Simulation summary

[r²SCAN on HSE06 geometries] ordered Hf0.5Zr0.5O2 (space group Pc), complex of an Y substitutional on Hf and a Ta substitutional on Hf, polar orthorhombic phase, Hf and Zr in alternate (001) planes, charge +1, spin 1/2, about C1 symmetry, nucleus: Ta with 7 O at 1.93 to 2.20 Å, part of the defect, 4.32 Å from the atom with the most spin (remark: a lower, rearranged state exists): N↑ − N↓ in the atom's Voronoi cell = -0.001 electrons
[r²SCAN+rVV10] low-cristobalite SiO2(101) with 4.9 F per nm², ligand transfer F* + HfCl4 → Cl* + HfFCl3, which hands Cl to a top Si atom (originally bonded to 3 O and 1 F), 1.63 nm² cell: ZPE correction to E_a (from the adsorbed state) = -0.01 eV, ZPE correction to the transition-state energy (vs. separated reactants) = 0.00 eV, zero-point energy contribution to the adsorption energy prior to reaction = 0.01 eV, ΔE_ZPE for the reaction, from isolated reactants to isolated products = -0.02 eV
[CCSD(T)//ωB97X-D3(BJ)] gas-phase formation of SnH3Cl and HCl from SnH2Cl2 and H2 by protonolysis: reaction enthalpy ΔH_r (298 K) = 72.4 kJ mol⁻¹
[HISS] an S vacancy with added Cl near the interface of amorphous SiO2 on monolayer MoS2, 1.5 Å into the monolayer MoS2 from interface 1 (remark: one site in one model; not checked against measurements): dissociation energy for release of a free Cl atom, defect charge q = +1 in both initial and final states = 4.56 eV, dissociation energy for release of a free Cl atom, defect charge q = 0 in both initial and final states = 3.26 eV, E_b (>0 bound, free Cl atom reference) with E_F at the VBM of ML MoS2 = 4.51 eV, binding energy relative to a free Cl atom, positive if bound, Fermi level at the gap center of 1L MoS2 = 3.44 eV